Simulation summary

Compound & Symmetry & Case & Method & Mean density of states in a window of roughly ±0.4 eV centred on E_F [states/eV per atom] \\
\hline
tetragonal BaMgCuAs₂ & I4̄m2 & Mg-site Li, 1-in-5 replacement & DFT-PBEsol & 0.423 \\